Simulation summary

Formula & Symmetry & System & Theory & Result \\
\hline
rock-salt MgS & Fm-3m & +1% uniaxial strain along [001] & SevenNet-0 (machine-learned potential) & elastic strain energy 0.357 meV atom⁻¹; σ (uniaxial, tension positive) 0.630 GPa \\
Cu$_{2}$Al$_{3}$ & P$\bar{3}$m1 & (0001) in-plane biaxial strain of +2% & PET-MAD-S 1.6 (machine-learned potential) & elastic strain energy 8.848 meV atom⁻¹; half-trace of the in-plane stress tensor (compression negative) 4.684 GPa \\
GaN & - & +1.5% biaxial strain parallel to (0001), zero out-of-plane strain & PET-OMAD-S (machine-learned potential) & elastic strain energy 7.008 meV atom⁻¹; half-trace of the in-plane stress tensor (compression negative) 6.306 GPa \\
wurtzite ZnS & P63mc & +2.4% uniaxial strain along [0001], other dimensions held & Stillinger-Weber (force field) & elastic strain energy 3.423 meV atom⁻¹; σ (uniaxial, tension positive) 2.323 GPa \\
NiSi$_{3}$P$_{4}$ & I$\bar{4}$2m & +2% biaxial strain parallel to (001), zero out-of-plane strain & PET-MAD-S 1.6+D3(BJ) (machine-learned potential) & elastic strain energy 9.103 meV atom⁻¹; half-trace of the in-plane stress tensor (compression negative) 4.077 GPa \\
α-Zr$_{2}$N$_{2}$S & - & (0001) in-plane biaxial strain of +3% & r2SCAN & elastic strain energy 26.00 meV atom⁻¹; half-trace of the in-plane stress tensor (compression negative) 9.093 GPa \\
L12 Ni$_{3}$Si & - & +1.6% [111] uniaxial strain & PET-MAD-S 1.6 (machine-learned potential) & elastic strain energy 2.793 meV atom⁻¹; σ (uniaxial, tension positive) 5.361 GPa \\
B2 IrAl & Pm-3m & -1.5% biaxial strain in the (001) plane, other dimensions held & PET-OMat-S (machine-learned potential) & elastic strain energy 10.07 meV atom⁻¹; half-trace of the in-plane stress tensor (compression negative) -8.143 GPa \\
zinc-blende GaAs & F-43m & -4.5% biaxial strain in the (001) plane & PET-OMAD-S+D3(BJ) (machine-learned potential) & elastic strain energy 31.88 meV atom⁻¹; half-trace of the in-plane stress tensor (compression negative) -5.455 GPa \\
α-LiAlO$_{2}$ & - & [0001]–[1$\bar{1}$00] shear strain: +3.38% & PBE+D3 & elastic strain energy 2.056 meV atom⁻¹; shear stress 2.489 GPa \\
CdCl$_{2}$ & R$\bar{3}$m & (0001) in-plane biaxial strain of +2.4% & PBE+D3(BJ) & elastic strain energy 4.939 meV atom⁻¹; half-trace of the in-plane stress tensor (compression negative) 1.478 GPa \\
6H-SiC & P63mc & +0.8% biaxial strain in the (11-20) plane & PET-OMAD-S+D3(BJ) (machine-learned potential) & elastic strain energy 2.148 meV atom⁻¹; half-trace of the in-plane stress tensor (compression negative) 4.186 GPa \\
rock-salt CaTe & Fm-3m & -3% biaxial strain in the (111) plane, other dimensions held & TPSS & elastic strain energy 17.94 meV atom⁻¹; half-trace of the in-plane stress tensor (compression negative) -3.005 GPa \\
rock salt CdO & - & +0.8% [111] uniaxial strain & PET-MAD-S 1.6 (machine-learned potential) & elastic strain energy 0.375 meV atom⁻¹; σ (uniaxial, tension positive) 1.175 GPa \\
perovskite KTaO$_{3}$ & - & -3% [001] uniaxial strain & r2SCAN & elastic strain energy 17.79 meV atom⁻¹; σ (uniaxial, tension positive) -15.27 GPa \\
B$_{3}$N$_{2}$P & I$\bar{4}$m2 & (100) in-plane biaxial strain of +1% & GFN1-xTB (tight binding) & elastic strain energy 3.305 meV atom⁻¹; half-trace of the in-plane stress tensor (compression negative) 6.686 GPa \\
cubic BAs & - & -1.5% [110] uniaxial strain & PET-MAD-S 1.6 (machine-learned potential) & elastic strain energy 2.856 meV atom⁻¹; σ (uniaxial, tension positive) -4.476 GPa \\
CrB-type NbB & - & [010]–[001] shear strain: +3.38% & PET-OMat-S (machine-learned potential) & elastic strain energy 6.951 meV atom⁻¹; shear stress 5.704 GPa \\
ZnO & F$\bar{4}$3m & (001) in-plane biaxial strain of +1.2% & PET-OMat-S+D3(BJ) (machine-learned potential) & elastic strain energy 1.124 meV atom⁻¹; half-trace of the in-plane stress tensor (compression negative) 1.201 GPa \\
MgO & - & (111) in-plane biaxial strain of +1% & PBE+D3(BJ) & elastic strain energy 2.210 meV atom⁻¹; half-trace of the in-plane stress tensor (compression negative) 3.783 GPa \\
O3-NaRhO$_{2}$ & - & (0001) in-plane biaxial strain of -4.5% & revPBE & elastic strain energy 42.11 meV atom⁻¹; half-trace of the in-plane stress tensor (compression negative) -13.17 GPa \\
B1 BaS & - & (001) in-plane biaxial strain of +1% & PET-OMAD-S (machine-learned potential) & elastic strain energy 2.160 meV atom⁻¹; half-trace of the in-plane stress tensor (compression negative) 1.050 GPa \\
fluorite-type PtAl$_{2}$ & Fm$\bar{3}$m & (110) in-plane biaxial strain of +4.5% & MEAM (force field) & elastic strain energy -59.80 meV atom⁻¹; half-trace of the in-plane stress tensor (compression negative) -15.00 GPa \\
rock-salt TiN & Fm-3m & -3.6% uniaxial strain along [110], other dimensions held & GFN1-xTB (tight binding) & elastic strain energy 13.95 meV atom⁻¹; σ (uniaxial, tension positive) -15.19 GPa \\
AlB$_{2}$N$_{2}$P & P3m1 & -3% biaxial strain parallel to (0001), zero out-of-plane strain & LAK & elastic strain energy 29.85 meV atom⁻¹; half-trace of the in-plane stress tensor (compression negative) -17.16 GPa \\
Sn2GeSi & P-4m2 & +2.4% biaxial strain in the (001) plane & SevenNet-l3i5 (machine-learned potential) & elastic strain energy 7.556 meV atom⁻¹; half-trace of the in-plane stress tensor (compression negative) 1.760 GPa \\
Ag & - & +1.5% biaxial strain parallel to (001), zero out-of-plane strain & SevenNet-l3i5 (machine-learned potential) & elastic strain energy 4.685 meV atom⁻¹; half-trace of the in-plane stress tensor (compression negative) 2.655 GPa \\
BeCdSSe & P3m1 & -3.6% biaxial strain parallel to (0001), zero out-of-plane strain & PBEsol+D3(BJ) & elastic strain energy 24.56 meV atom⁻¹; half-trace of the in-plane stress tensor (compression negative) -5.765 GPa \\
CaZn$_{2}$Sb$_{2}$ & P$\bar{3}$m1 & (0001) in-plane biaxial strain of +1% & SevenNet-l3i5 (machine-learned potential) & elastic strain energy 1.153 meV atom⁻¹; half-trace of the in-plane stress tensor (compression negative) 0.697 GPa \\
CdZnS$_{2}$ & P$\bar{4}$m2 & (001) in-plane biaxial strain of -1.2% & SCAN & elastic strain energy 1.599 meV atom⁻¹; half-trace of the in-plane stress tensor (compression negative) -0.872 GPa \\
AlAs & - & (111) in-plane biaxial strain of +0.8% & PET-MAD-S 1.6 (machine-learned potential) & elastic strain energy 1.470 meV atom⁻¹; half-trace of the in-plane stress tensor (compression negative) 1.242 GPa \\
GeSiC$_{2}$ & P$\bar{4}$m2 & (100) in-plane biaxial strain of +1% & PBE & elastic strain energy 3.333 meV atom⁻¹; half-trace of the in-plane stress tensor (compression negative) 4.694 GPa \\